Simulation summary

Calculations on a Th vacancy defect (Vac$_\text{Th}$) in ThK$_2$SeS$_2$ (C2/m, No. 12) with HSE06 yield a charge-state transition level (2−/4−) referenced to the VBM of 2.19 eV and a charge-state transition level (2−/4−) under the CBM of 1.47 eV.
With r²SCAN with HSE06 band edges, we obtain for Te substituting for Sb (Te$_\text{Sb}$) in half-Heusler RuTaSb (remark: further charges may be stable) a charge-state transition level (+/0) referenced to the VBM of 1.29 eV and a charge-state transition level (+/0) under the CBM of 0.01 eV.